Calculated properties

| crystal | space group | system | method | valence band maximum below the vacuum level [eV] |
|---|---|---|---|---|
| S1 Se1 Te2 Zr2 | Pm | isolated sheet, 4 monolayers | HSE06+D3(BJ) | 5.1 |